When the reaction of the F⁻ anion with Ti(OH)<sub>3</sub>–OTi(OH)<sub>3</sub> (model compound for TiO<sub>2</sub>) that cleaves the Ti–O linkage in water (pathway with the entering group first bound to the metal, at 1 M etchant with 6 more explicit waters) is calculated with r2SCAN-D4/SMD//B3LYP-D4 (remark: this method missed its lab check; the metal has fewer neighbors than in many solids, so may react far more easily than its film; the metal may hold too few waters; ωB97M-V's barriers on metals are below measured ones; forms with a further bridge, which can be much lower, were left out), the Gibbs energy barrier at 25 °C (largest rise from the reactants or any minimum reached first) is 43.8 kJ/mol and the log10 of the Eyring rate per bond in s⁻¹ (25 °C, 1 mol/L of etchant) is 5.1.
We ran ωB97M-V/C-PCM//B3LYP-D4 on the aqueous cleavage of the Ga-O bond of Ga(OH)2(H2O)-OSi(OH)3 (a cluster model of a silicate of Ga) by acid hydrolysis with H3O⁺ (3 further explicit waters, etchant at 1 mol/L, hydrolysis) (remark: this method missed its lab check; the metal has fewer neighbors than in many solids, so may react far more easily than its film; the metal may hold too few waters; ωB97M-V's barriers on metals are below measured ones; forms with a further bridge, which can be much lower, were left out) and found that its Gibbs energy barrier at 25 °C (largest rise from the reactants or any minimum reached first) is 43.8 kJ/mol and its log10 of the Eyring rate per bond in s⁻¹ (25 °C, 1 mol/L of etchant) is 5.1.
When the cleavage of the Sc–O bond by H<sub>3</sub>PO<sub>4</sub> in water for the Sc(OH)<sub>2</sub>(H<sub>2</sub>O)-OSc(OH)<sub>2</sub>(H<sub>2</sub>O) cluster model of Sc<sub>2</sub>O<sub>3</sub> (pathway other than the lowest located, new ligand first coordinates at the metal center, 3 additional waters treated explicitly, 1 molar etchant) is calculated with PBE0-D3(BJ)/SMD//B3LYP-D4 (remark: this method missed its lab check; a structure keeps a stray imaginary mode; the metal has fewer neighbors than in many solids, so may react far more easily than its film; the metal may hold too few waters; ωB97M-V's barriers on metals are below measured ones; forms with a further bridge, which can be much lower, were left out), the Gibbs energy barrier at 25 °C (largest rise from the reactants or any minimum reached first) is 49.8 kJ/mol.
We ran ωB97M-V/C-PCM//B3LYP-D4 on the aqueous cleavage of the Ge-Ge bond of Ge(OH)3-GeH3 (a cluster model of germanium) by F⁻ with NH4⁺ (3 further explicit waters, etchant at 1 mol/L, its parts already together, associative path) (remark: this method missed its lab check; ωB97M-V's barriers for Ge and SiGe are far above those from measured etch rates) and found that its Gibbs energy barrier at 25 °C (largest rise from the reactants or any minimum reached first) is 122.1 kJ/mol and its log10 of the Eyring rate per bond in s⁻¹ (25 °C, 1 mol/L of preassociated etchant) is -8.6.
We ran LC-ωPBE-D3(BJ)/SMD//B3LYP-D4 on acid hydrolysis of the Si-O bond of Si(C<sub>6</sub>H<sub>5</sub>)(OH)<sub>2</sub>-OSiH<sub>3</sub> by H<sub>3</sub>O⁺ in water (cluster model of a low-k film or silane monolayer) (explicit solvation by 3 further H2O, 1 mol dm⁻³ etchant, direct mechanism involving no adduct, as an alternative to the lowest route found) (remark: this method missed its lab check; probably too high, as the hydronium must stay beside the bond) and found that its Gibbs energy barrier at 25 °C (largest rise from the reactants or any minimum reached first) is 86.5 kJ/mol.
We ran ωB97M-V/C-PCM//B3LYP-D4 on the oxidation of the Si–Ge bond in SiGe (modeled as a SiH<sub>2</sub>(OH)-GeH<sub>3</sub> cluster) by H<sub>2</sub>O<sub>2</sub> together with F⁻ in aqueous solution (stepwise oxidation by 1 molar preassociated etchant with 3 added explicit waters) (remark: this method missed its lab check; ωB97M-V's barriers for Ge and SiGe are far above those from measured etch rates) and found that its Gibbs energy barrier at 25 °C (largest rise from the reactants or any minimum reached first) is 59.6 kJ/mol and its log10 of the Eyring rate per bond in s⁻¹ (25 °C, 1 mol/L of preassociated etchant) is 2.4.
We ran PBE0-D3(BJ)/SMD//B3LYP-D4 on Si-H bond oxidation by ClO⁻ in water (Si cluster model Si(SiH<sub>3</sub>)F<sub>2</sub>-H) (microsolvated by 3 additional H2O, c(etchant) = 1 mol/L, oxidation in multiple steps) (remark: this method missed its lab check; only the oxidant's O transfer was searched, and its Cl transfer may be much faster) and found that its Gibbs energy barrier at 25 °C (largest rise from the reactants or any minimum reached first) is 48.8 kJ/mol and its log10 of the Eyring rate per bond in s⁻¹ (25 °C, 1 mol/L of etchant) is 4.2.
We ran PBE0-D3(BJ)/SMD//B3LYP-D4 on neutral Si–O bond hydrolysis in Si(OSiH<sub>3</sub>)(OH)<sub>2</sub>–OSiH<sub>3</sub> (SiO<sub>2</sub> cluster model) in water (6 additional explicit water molecules, pure water, associative pathway, not the lowest one found) (remark: this method missed its lab check) and found that its Gibbs energy barrier at 25 °C (largest rise from the reactants or any minimum reached first) is 73.3 kJ/mol.
We ran ωB97M-V/C-PCM//B3LYP-D4 on the aqueous-phase oxidation of In(OH)<sub>2</sub>(H<sub>2</sub>O)-SbH<sub>2</sub> (a model cluster for InSb) with Br<sub>2</sub> at the In-Sb bond (concerted oxidation pathway, an alternative to the lowest one located, 3 additional explicit waters, etchant concentration 1 mol/L) (remark: this method missed its lab check; the metal has fewer neighbors than in many solids, so may react far more easily than its film; the metal may hold too few waters; ωB97M-V's barriers on metals are below measured ones) and found that its Gibbs energy barrier at 25 °C (largest rise from the reactants or any minimum reached first) is 17.2 kJ/mol.
We ran ωB97M-V/C-PCM//B3LYP-D4 on the aqueous oxidation of the Si-C bond of Si(OH)F2-CH3 (a cluster model of a low-k organosilicate) by H2O2 (3 further explicit waters, etchant at 1 mol/L, multistep oxidation) (remark: this method missed its lab check; probably too high, as this functional overestimates saddles with a long O-O bond) and found that its Gibbs energy barrier at 25 °C (largest rise from the reactants or any minimum reached first) is 147.0 kJ/mol and its log10 of the Eyring rate per bond in s⁻¹ (25 °C, 1 mol/L of etchant) is -13.0.
We ran ωB97M-V/C-PCM//B3LYP-D4 on Si-Ge bond breaking by HF<sub>2</sub>⁻(aq) in SiGe modeled as a SiF<sub>3</sub>-Ge(GeH<sub>3</sub>)<sub>3</sub> cluster (explicit solvation by 3 further H2O, 1 mol dm⁻³ etchant, by an associative mechanism) (remark: this method missed its lab check; rough, as its top isn't a saddle; ωB97M-V's barriers for Ge and SiGe are far above those from measured etch rates) and found that its Gibbs energy barrier at 25 °C (largest rise from the reactants or any minimum reached first) is 41.1 kJ/mol and its log10 of the Eyring rate per bond in s⁻¹ (25 °C, 1 mol/L of etchant) is 5.6.
When the aqueous cleavage of the Si-C bond of Si(OH)3-CH2Si(OH)3 (a cluster model of SiC or SiCO) by HF (3 further explicit waters, etchant at 1 mol/L, associative path) is calculated with ωB97M-V/C-PCM//B3LYP-D4 (remark: this method missed its lab check), the Gibbs energy barrier at 25 °C (largest rise from the reactants or any minimum reached first) is 149.6 kJ/mol and the log10 of the Eyring rate per bond in s⁻¹ (25 °C, 1 mol/L of etchant) is -13.4.
We ran ωB97M-V/C-PCM//B3LYP-D4 on the aqueous cleavage of the Si-F bond of Si(SiH3)3-F (a cluster model of silicon after a halogen's etch) by HO2⁻ (keeping its O-O bond) (explicit solvation by 3 further H2O, 1 mol dm⁻³ etchant, by an associative mechanism) (remark: this method missed its lab check; another of the molecules may react from a side branch more easily) and found that its Gibbs energy barrier at 25 °C (largest rise from the reactants or any minimum reached first) is 39.3 kJ/mol and its log10 of the Eyring rate per bond in s⁻¹ (25 °C, 1 mol/L of etchant) is 5.9.
When the aqueous reaction of H<sub>3</sub>PO<sub>4</sub> with GeF<sub>3</sub>-NHGe(OH)<sub>3</sub> (a model cluster for the oxidised surface of germanium nitride) that breaks the Ge–N bond (explicit solvation by 3 further H2O, 1 mol dm⁻³ etchant, by an associative mechanism) is calculated with PBE0-D3(BJ)/SMD//B3LYP-D4 (remark: this method missed its lab check), the Gibbs energy barrier at 25 °C (largest rise from the reactants or any minimum reached first) is 62.4 kJ/mol and the log10 of the Eyring rate per bond in s⁻¹ (25 °C, 1 mol/L of etchant) is 1.9.
When the cleavage of the Si–Ge bond by HF in water for the Si(GeH<sub>3</sub>)(OH)F-GeH<sub>3</sub> cluster model of SiGe (explicit solvation by 3 further H2O, 1 mol dm⁻³ etchant, by an associative mechanism) is calculated with ωB97M-V/SMD//B3LYP-D4 (remark: this method missed its lab check; ωB97M-V's barriers for Ge and SiGe are far above those from measured etch rates), the Gibbs energy barrier at 25 °C (largest rise from the reactants or any minimum reached first) is 57.1 kJ/mol, the log10 of the Eyring rate per bond in s⁻¹ (25 °C, 1 mol/L of etchant) is 2.8 and the log10 of the second-order Eyring rate constant per bond in L mol⁻¹ s⁻¹ (25 °C, dilute limit) is 2.8.
When the Ge(OH)<sub>3</sub>-SiH<sub>3</sub> + HF<sub>2</sub>⁻ + NH<sub>4</sub>⁺ reaction (aqueous, Ge-Si cleavage, SiGe cluster model) (3 additional explicit waters, 1 M preassociated etchant, second alternative path, associative mechanism) is calculated with PBE0-D3(BJ)/SMD//B3LYP-D4 (remark: this method missed its lab check; a structure keeps a stray imaginary mode; ωB97M-V's barriers for Ge and SiGe are far above those from measured etch rates), the Gibbs energy barrier at 25 °C (largest rise from the reactants or any minimum reached first) is 160.7 kJ/mol.
We ran LC-ωPBE-D3(BJ)/SMD//B3LYP-D4 on the cleavage of the Si–O bond by H<sub>3</sub>PO<sub>4</sub> in water for the Si(OSiH<sub>3</sub>)(OH)<sub>2</sub>-OSiH<sub>3</sub> cluster model of SiO<sub>2</sub> (6 extra explicit H2O, [etchant] = 1 M, associative alternative to the lowest pathway found) (remark: this method missed its lab check) and found that its Gibbs energy barrier at 25 °C (largest rise from the reactants or any minimum reached first) is 70.9 kJ/mol.
When Si-N bond breaking by H<sub>2</sub>PO<sub>4</sub>⁻(aq) in SiCN modeled as a Si(CH<sub>3</sub>)(NH<sub>2</sub>)<sub>2</sub>-NHSiH<sub>3</sub> cluster (explicit solvation by 3 further H2O, 1 mol dm⁻³ etchant, by an associative mechanism) is calculated with PBE0-D3(BJ)/SMD//B3LYP-D4 (remark: this method missed its lab check; probably overstates the barrier, as another protonated group would leave first; ωB97M-V's Si-N barriers are far below those from measured etch rates), the Gibbs energy barrier at 25 °C (largest rise from the reactants or any minimum reached first, even off the path) is 38.5 kJ/mol and the log10 of the Eyring rate per bond in s⁻¹ (25 °C, 1 mol/L of etchant) is 6.1.
We ran ωB97M-V/C-PCM//B3LYP-D4 on the aqueous cleavage of the Zr-O bond of Zr(OH)3-OZr(OH)3 (a cluster model of ZrO2) by HF (1 further explicit water, etchant at 1 mol/L, a path on which the metal first binds the new group) (remark: this method missed its lab check; rough, as its top isn't a saddle; the metal has fewer neighbors than in many solids, so may react far more easily than its film; the metal may hold too few waters; ωB97M-V's barriers on metals are below measured ones; forms with a further bridge, which can be much lower, were left out) and found that its Gibbs energy barrier at 25 °C (largest rise from the reactants or any minimum reached first) is 65.1 kJ/mol and its log10 of the Eyring rate per bond in s⁻¹ (25 °C, 1 mol/L of etchant) is 1.4.
We ran ωB97M-V/SMD//B3LYP-D4 on the reaction of Si(NH<sub>2</sub>)(OH)<sub>2</sub>-N(SiH<sub>3</sub>)<sub>2</sub> (Si3N4 cluster model) with two HF in water to break the Si–N bond (with 3 extra water molecules treated explicitly, 1 mol L⁻¹ preassembled etchant, via an associative pathway) (remark: this method missed its lab check; probably overstates the barrier, as another protonated group would leave first; ωB97M-V's Si-N barriers are far below those from measured etch rates) and found that its Gibbs energy barrier at 25 °C (largest rise from the reactants or any minimum reached first) is 39.1 kJ/mol and its log10 of the Eyring rate per bond in s⁻¹ (25 °C, 1 mol/L of preassociated etchant) is 5.9.
When Si-C bond oxidation in Si(OH)F<sub>2</sub>-CH<sub>3</sub> (cluster model of a low-k organosilicate) by HO<sub>2</sub>⁻, aqueous phase (microsolvated by 3 additional H2O, c(etchant) = 1 mol/L, oxidation in multiple steps) is calculated with DLPNO-CCSD(T)/CBS//B3LYP-D4 plus ωB97M-V/SMD solvation (remark: this method missed its lab check), the Gibbs energy barrier at 25 °C (largest rise from the reactants or any minimum reached first) is 97.3 kJ/mol and the log10 of the Eyring rate per bond in s⁻¹ (25 °C, 1 mol/L of etchant) is -4.3.
We ran ωB97M-V/C-PCM//B3LYP-D4 on the Hf–N hydrolysis step in wet etching of surface-oxidized hafnium nitride by aqueous acid (H<sub>3</sub>O⁺ on the HfF<sub>3</sub>-NH<sub>2</sub> cluster) (reactants plus 3 explicit H2O, etchant conc. 1 M, hydrolysis route) (remark: this method missed its lab check; the metal has fewer neighbors than in many solids, so may react far more easily than its film; the metal may hold too few waters; ωB97M-V's barriers on metals are below measured ones) and found that its Gibbs energy barrier at 25 °C (largest rise from the reactants or any minimum reached first) is 37.6 kJ/mol and its log10 of the Eyring rate per bond in s⁻¹ (25 °C, 1 mol/L of etchant) is 6.2.
When the bond-cleaving attack of water, assisted by H<sub>3</sub>PO<sub>4</sub>, on the Si–O bond of the SiON cluster model Si(NH<sub>2</sub>)(OH)<sub>2</sub>-OSiH<sub>3</sub> in the aqueous phase (explicit solvation by 3 further H2O, 1 mol dm⁻³ etchant, by an associative mechanism) is calculated with ωB97M-V/SMD//B3LYP-D4 (remark: this method missed its lab check; probably overstates the barrier, as another protonated group would leave first; rough, as its top isn't a saddle), the Gibbs energy barrier at 25 °C (largest rise from the reactants or any minimum reached first, even off the path) is 55.7 kJ/mol, the log10 of the Eyring rate per bond in s⁻¹ (25 °C, 1 mol/L of etchant) is 3.0 and the log10 of the second-order Eyring rate constant per bond in L mol⁻¹ s⁻¹ (25 °C, dilute limit) is 7.1.
We ran r2SCAN-D4/SMD//B3LYP-D4 on the aqueous cleavage of the Si-N bond of Si(NHSiH3)(OH)2-NHSiH3 (a cluster model of silicon nitride) by HF with H3PO4 (3 further explicit waters, etchant at 1 mol/L, its parts already together, an alternative to the lowest path found, associative path) (remark: this method missed its lab check; ωB97M-V's Si-N barriers are far below those from measured etch rates) and found that its Gibbs energy barrier at 25 °C (largest rise from the reactants or any minimum reached first) is 37.4 kJ/mol.
When the Si-N cleavage reaction in the SiN_x wet etch by aqueous H<sub>3</sub>PO<sub>4</sub> (model cluster SiF<sub>3</sub>-N(SiH<sub>3</sub>)<sub>2</sub>) (explicit solvation by 4 further H2O, 1 mol dm⁻³ etchant, by an associative mechanism) is calculated with LC-ωPBE-D3(BJ)/SMD//B3LYP-D4 (remark: this method missed its lab check; ωB97M-V's Si-N barriers are far below those from measured etch rates), the Gibbs energy barrier at 25 °C (largest rise from the reactants or any minimum reached first) is 30.0 kJ/mol and the log10 of the Eyring rate per bond in s⁻¹ (25 °C, 1 mol/L of etchant) is 7.5.
When aqueous-phase H<sub>2</sub>F<sub>3</sub>⁻ attack cleaving the Si–O linkage of a Si(OH)<sub>3</sub>-OB(OH)<sub>2</sub> cluster representing borosilicate glass (explicit solvation by 3 further H2O, 1 mol dm⁻³ etchant, by an associative mechanism) is calculated with ωB97M-V/SMD//B3LYP-D4 (remark: this method missed its lab check), the Gibbs energy barrier at 25 °C (largest rise from the reactants or any minimum reached first) is 34.3 kJ/mol, the log10 of the Eyring rate per bond in s⁻¹ (25 °C, 1 mol/L of etchant) is 6.8 and the log10 of the second-order Eyring rate constant per bond in L mol⁻¹ s⁻¹ (25 °C, dilute limit) is 6.8.
We ran ωB97M-V/SMD//B3LYP-D4 on the aqueous oxidation of the Ge-Ge bond of Ge(OGeH3)2(GeH3)-GeH3 (a cluster model of germanium under its native oxide) by H2O2 (3 further explicit waters, etchant at 1 mol/L, an alternative to the lowest path found, multistep oxidation) (remark: this method missed its lab check; probably too high, as this functional overestimates saddles with a long O-O bond; ωB97M-V's barriers for Ge and SiGe are far above those from measured etch rates) and found that its Gibbs energy barrier at 25 °C (largest rise from the reactants or any minimum reached first) is 139.6 kJ/mol.
When the aqueous cleavage of the Ge-O bond of Ge(GeH3)2(OH)-OGeH3 (a cluster model of germanium's native oxide) by OH⁻ (3 further explicit waters, etchant at 1 mol/L, associative path) is calculated with PBE0-D3(BJ)/SMD//B3LYP-D4 (remark: this method missed its lab check), the Gibbs energy barrier at 25 °C (largest rise from the reactants or any minimum reached first) is 42.3 kJ/mol and the log10 of the Eyring rate per bond in s⁻¹ (25 °C, 1 mol/L of etchant) is 5.4.
We ran ωB97M-V/C-PCM//B3LYP-D4 on the aqueous cleavage of the Si-Si bond of Si(OH)3-SiH2CH3 (a cluster model of carbon-doped silicon) by HF (explicit solvation by 3 further H2O, 1 mol dm⁻³ etchant, by an associative mechanism) (remark: this method missed its lab check) and found that its Gibbs energy barrier at 25 °C (largest rise from the reactants or any minimum reached first) is 111.0 kJ/mol and its log10 of the Eyring rate per bond in s⁻¹ (25 °C, 1 mol/L of etchant) is -6.6.
We ran ωB97M-V/C-PCM//B3LYP-D4 on the aqueous cleavage of the W-O bond of WO2(OH)-OWO2OH (a cluster model of WO3) by HO2⁻ (keeping its O-O bond) (3 further explicit waters, etchant at 1 mol/L, an alternative to the lowest path found, a path on which the metal first binds the new group) (remark: this method missed its lab check; the metal has fewer neighbors than in many solids, so may react far more easily than its film; the metal may hold too few waters; ωB97M-V's barriers on metals are below measured ones; forms with a further bridge, which can be much lower, were left out) and found that its Gibbs energy barrier at 25 °C (largest rise from the reactants or any minimum reached first) is 55.0 kJ/mol.
We ran PBE0-D3(BJ)/SMD//B3LYP-D4 on the aqueous cleavage of the Si-N bond of Si(NH2)(OH)2-NHSiH3 (a cluster model of silicon nitride) by water (helped by NH3) (3 further explicit waters, etchant at 1 mol/L, associative path) (remark: this method missed its lab check; ωB97M-V's Si-N barriers are far below those from measured etch rates) and found that its Gibbs energy barrier at 25 °C (largest rise from the reactants or any minimum reached first) is 49.7 kJ/mol and its log10 of the Eyring rate per bond in s⁻¹ (25 °C, 1 mol/L of etchant) is 4.1.
When the cluster-model (Si10, H-capped, (100)-like) edge Si(OH)F-Si bond under oxidation by H<sub>2</sub>O<sub>2</sub> with HF in aqueous solution (stepwise oxidation by 1 molar preassociated etchant with 3 added explicit waters) is calculated with ωB97M-V/C-PCM//B3LYP-D4 (remark: this method missed its lab check), the Gibbs energy barrier at 25 °C (largest rise from the reactants or any minimum reached first) is 72.1 kJ/mol and the log10 of the Eyring rate per bond in s⁻¹ (25 °C, 1 mol/L of preassociated etchant) is 0.2.